Calculated properties

CsCu4Se3 [P4/mmm] was studied in PBEsol, where its K0 equals 46 GPa. Nb4O5 [P42/nmc] was studied in r2SCAN, where its K0 equals 247 GPa. Within r2SCAN, Ba2GeP2 [P21/c] is found to have a K0 of 39 GPa. RaLaMn2O6 [P4/mmm] was studied in r²SCAN+U, where its K0 equals 168 GPa.